DFT results

PtSn on In2AsP(001)
functional: r2SCAN with HSE06 band edges
remark: this method failed its lab check
n-SBH: 0.11 eV
p-SBH: 0.64 eV

cubic MgAu(110) on tetragonal InGaP$_{2}$(112) [zincblende (110)]
functional: r2SCAN+rVV10 with HSE06 band edges
remark: this method failed a lab check: a barrier's change between two metals on one substrate
n-SBH: 0.82 eV
p-SBH: 0.96 eV

CaF2-type NiSi$_{2}$(110) on cubic perovskite RbCaF$_{3}$(110)
functional: r2SCAN+rVV10 with HSE06 band edges
remark: this method failed a lab check: a barrier's change between two metals on one substrate
n-SBH: 2.83 eV
p-SBH: 5.89 eV

orthorhombic YGe$_{3}$(010) on orthorhombic LaAsTe(001)
functional: r2SCAN+rVV10 with HSE06 band edges
remark: this method failed a lab check: a barrier's change between two metals on one substrate
n-SBH: -0.17 eV
p-SBH: 0.62 eV

Ni$_{3}$Sn$_{4}$/GaAs(110)
functional: r2SCAN with HSE06 band edges
remark: this method failed its lab check
n-SBH: 0.78 eV
p-SBH: 0.44 eV

NiSi$_{2}$/diamond(110)
functional: r2SCAN with HSE06 band edges
remark: this method failed its lab check
n-SBH: 4.43 eV
p-SBH: 0.87 eV

I4/mcm Pt3Ge(101) on I-42d AgInTe2(001)
functional: r2SCAN+rVV10 with HSE06 band edges
remark: this method failed a lab check: a barrier's change between two metals on one substrate
n-SBH: 0.38 eV
p-SBH: 0.42 eV

tetragonal Pt$_{2}$Si(100) on orthorhombic RuGa$_{2}$(111)
functional: r2SCAN+rVV10 with HSE06 band edges
remark: this method failed a lab check: a barrier's change between two metals on one substrate
n-SBH: 0.96 eV
p-SBH: -0.37 eV

Ti$_{3}$SiC$_{2}$/AlSb(001)
functional: r2SCAN with HSE06 band edges
remark: this method failed a lab check: a barrier's change between two contacts on one III–V crystal; this method failed a lab check: a barrier's change between two nitrides or other such compounds on Si or Ge
n-SBH: 0.90 eV
p-SBH: 0.67 eV

substitutional In on the Si site at the C49-TiSi$_{2}$(131)/Si(111) interface, 1.3×10¹⁴ per cm²
functional: r²SCAN
remark: a nearly equal site gives another shift; an idealized interface; this method failed its lab check
n-type Schottky barrier Φ$_{Bn}$: 0.43 eV
SBH for holes: 0.35 eV

amorphous La0.7Ga0.3O1.5 on GaN
functional: r2SCAN with hybrid band edges
remark: a learned potential made the glass; this method failed a lab check: barrier for electrons
conduction band lineup (insulator measured from the semiconductor): 1.537 eV

orthorhombic Fe$_{3}$Al$_{2}$Si$_{4}$(010) on rhombohedral InBO$_{3}$(10$\bar{1}$4)
functional: r2SCAN+rVV10 with HSE06 band edges
remark: this method failed a lab check: a barrier's change between two metals on one substrate
n-SBH: 1.32 eV
p-SBH: 3.44 eV

ErBi/SiGe(001)
functional: r2SCAN with HSE06 band edges
remark: this method failed its lab check; 4f levels left out
n-SBH: 0.33 eV
p-SBH: 0.71 eV

WIr/diamond(001)
functional: r2SCAN with HSE06 band edges
remark: this method failed its lab check
n-SBH: 4.41 eV
p-SBH: 0.89 eV

Ta2AlC on AlGaAs2(110)
functional: r2SCAN with HSE06 band edges
remark: this method failed its lab check
n-SBH: 0.51 eV
p-SBH: 1.23 eV

Ca$_{3}$Au/GaSb(001)
functional: r2SCAN with HSE06 band edges
remark: this method failed its lab check
n-SBH: 0.01 eV
p-SBH: 0.53 eV